Calculated properties

crystal, space group, theory, result
Ga3La4Si, "Pmm2, orthorhombic", r2SCAN, spontaneous magnetization 0.072 T; degree of spin polarisation at the Fermi energy 45 %
HP-SnAgEr, -, r2SCAN, electric field gradient V_zz at Ag -0.86 ×10²¹ V/m²; quadrupole asymmetry parameter for silver 0.08
PtPdNi2Ge2, "P4mm, tetragonal", r2SCAN, optical absorption per unit volume of a small spherical particle in water between 400 and 700 nm 16 μm²/μm³; optical absorption per unit volume of a small spherical particle in water between 700 and 1350 nm 4.7 μm²/μm³
NiPd2Sb6, P-31m, r2SCAN, width of the energy range where the principal components of Re ε differ in sign 0.00 eV; absorptive part ε_2 of the interband dielectric function averaged from 800 to 2500 nm 53
Ba2Sr2Y2Cu6O13, Fmm2, r²SCAN+U, number of electrons in occupied 2p states per O atom 5.2; occupied O 2p band center relative to the valence band maximum -2.59 eV
Al5CuNiLa, "Imm2, orthorhombic", r2SCAN, PDOS(E_F) of lanthanum 5d orbitals per eV per atom of La 0.54; PDOS(E_F) of lanthanum 4f orbitals per eV per atom of La 0.087; PDOS(E_F) of nickel 3d orbitals per eV per atom of Ni 0.26; PDOS(E_F) of copper 3d orbitals per eV per atom of Cu 0.079; PDOS(E_F) of aluminum 3p orbitals per eV per atom of Al 0.21
NiSrSb, "P-6m2, hexagonal", r²SCAN+rVV10, interband ε_2 at 3 eV 3.1; interband ε_2 at 5 eV 5.7
CsPuTaO6, Imma, r2SCAN, theoretical bandgap energy 0.8 eV
FeRb2Br4, "P-1, triclinic", HSE06, theoretical bandgap energy 3.6 eV
AlCsBr4, "Pnma, orthorhombic", r²SCAN+rVV10, theoretical smallest valence-to-conduction band separation at the same k-point 5.04 eV
RhAlBiO6, "P-31c, trigonal", r2SCAN, bulk modulus of elasticity 145 GPa
HfMnRu2, Fm-3m, r2SCAN, magnetic moment 0.0 μ_B/atom
Co2SrSi2, "Cmcm, orthorhombic", r2SCAN, formation energy -0.4 eV per atom
CuPdTi, "I4mm, tetragonal", r2SCAN, Re(ε) at 633 nm 8.5; imaginary part of the dielectric function at 633 nm 16
AmAl2Se4, "Cccm, orthorhombic", r²SCAN+rVV10, cohesive energy 4.33 eV per atom; ρ 5.68 g/cm3; energy of formation including the spin-orbit interaction -1.306 eV per atom
NbBaS3, "P63/mmc, hexagonal", r2SCAN, Nb–S nearest-neighbor distance 2.49 Å; Ba–S nearest-neighbor distance 3.46 Å
Ni2CeSrGe4, "Amm2, orthorhombic", r2SCAN, N(E_F) 0.47 per eV per atom
CoH2Br2, C2/m, r²SCAN+U+rVV10 shifted to the HSE06 gap, long-wavelength refractive index 1.82; ion-clamped dielectric constant 3.32; refractive index at 589 nm 1.87; optical anisotropy Δn in the long-wavelength limit 0.086; birefringence (λ = 589 nm) 0.098; Abbe number V_d 24
Tl2NpI2Br4, C2/m, r²SCAN+rVV10, formation energy -1.2 eV per atom
Sn2Pd2Y, "P4/nmm, tetragonal", r2SCAN, G 20.7 GPa; Young's modulus of elasticity 58.2 GPa; ν 0.41; ρ 8.30 g/cm3; bulk modulus of elasticity 103 GPa; A^U 0.22
Au5AgPd6, "Cmmm, orthorhombic", r2SCAN, number of electrons in occupied 4d states per Pd atom 9.4; centre of gravity of the occupied Pd 4d states with respect to the Fermi energy -1.92 eV; number of electrons in occupied 4d states per Ag atom 9.8; centre of gravity of the occupied Ag 4d states with respect to the Fermi energy -3.90 eV; number of electrons in occupied 5d states per Au atom 9.7; centre of gravity of the occupied Au 5d states with respect to the Fermi energy -3.68 eV
AcCa2TlTe4, "P2/m, monoclinic", r²SCAN+rVV10, formation energy -1.6 eV per atom
Ni2USi2, "I4/mmm, tetragonal", r2SCAN, density of states at the Fermi energy including spin-orbit interaction 0.54 per eV per atom
Sb2S6O21, "P-1, triclinic", r²SCAN+rVV10 shifted to the HSE06 gap, principal index of refraction at λ = 589 nm with vibration direction 43° from c 1.75; refractive index at 589 nm in a direction 42° from the b axis 1.78; refractive index for 589 nm light polarised at an angle of 52° to the a-axis 1.79